DFT results

Pd(allyl)(g) → Pd(g) + allyl(g) was studied in ωB97M-V//ωB97X-D3(BJ) (remark: not checked against measurements), where its D_0 equals 1.46 eV.

Within HSE06, the Mn interstitial in baddeleyite (zirconium dioxide) (in the energetically most favorable arrangement on its migration route) (remark: a rival form or path lies close; the supercell may bias an open shell's anisotropy; not checked against measurements) is found to have a lowest principal value of the force dipole tensor at defect charge q = +3, Fermi level at the top of the valence band (positive when it dilates the crystal) of 1.3 eV, an intermediate principal value of the elastic dipole tensor (positive = expansive) for charge state +3, Fermi level at the VBM of 14.8 eV and a largest principal value of the elastic dipole tensor in charge state +3 with the Fermi level at the VBM (positive for lattice expansion) of 19.7 eV.

Within r2SCAN+rVV10, w-GaN:La with La at 16.7% of cation sites ((0001) film, biaxial strain ε = +1%, one Ga40La8N48 quasirandom cell, no domain walls) is found to have an e33 (clamped-ion) of -0.93 C/m², a piezoelectric tensor component e33, internal-displacement contribution of 1.97 C/m² and a clamped-ion elastic modulus C33 of 362 GPa.

a pair of neutral Cl and Sn atoms in vacuum (different orbitals for different spins, lowest state found) was studied in scalar-relativistic r2SCAN, where its ⟨S²⟩ value at R = 0.6 Å equals 0.83, its ⟨S²⟩ value at R = 0.7 Å equals 0.76, its ⟨S²⟩ value at R = 0.8 Å equals 0.76, its ⟨S²⟩ value at R = 0.9 Å equals 0.76, its ⟨S²⟩ value at R = 1 Å equals 0.76 and its ⟨S²⟩ value at R = 1.1 Å equals 0.76.

the aqueous equilibrium [Au(H2O)2]⁺ + SO3²⁻ ⇌ [Au(SO3)(H2O)]⁻ + H2O (ligand, in any protonation state: sulfite) was studied in ωB97M-V/SMD//B3LYP-D4 with 12 explicit outer waters (remark: this method missed its lab check; the method's mean absolute error on like measurements is 1.8 log units), where its log stability constant (log₁₀ K) at 25 °C equals 17.0 and its Δ_rG° at 25 °C equals -97.1 kJ mol⁻¹.

one F atom replacing one O atom in a-InGaZnO4 cooled at a rate of 3 K ps⁻¹ (O site with Ga–O = 1.85 Å and Zn–O = 2.03, 2.07, 2.09 Å before defect formation, E_F = E_CBM, chemical potentials from ½F2 and ½O2) was studied in HSE06 (relaxed in HSE06) (remark: a learned potential made the glass; not checked against measurements; one site in one model), where its E_form, charge state +1 equals -0.73 eV and its E_form, charge state -1 equals 0.86 eV.

Within r2SCAN+rVV10//rev-vdW-DF2, loss of one I atom from adsorbed CH3I to the surface, forming CH3* and I*, on Si-terminated MoSi2(112) in the tetragonal phase (remark: the same calculation in rev-vdW-DF2 missed its lab check) is found to have a transition-state energy relative to the adsorbed reactant of 0.55 eV and a transition-state level on the energy profile, with the gas-phase reactant as zero of -0.03 eV.

an O vacancy in amorphous In-Ga-Zn oxide (In:Ga:Zn = 3:1:2) (168-atom sample no. 4, Fermi level at the conduction band minimum, against ½O2) was studied in HSE06 (remark: a learned potential made the glass; not checked against measurements; corrected for the glass's own relaxation), where its combined formation (lowest) and long-range migration energy, E_f + E_b, in the +2 charge state equals 3.01 eV.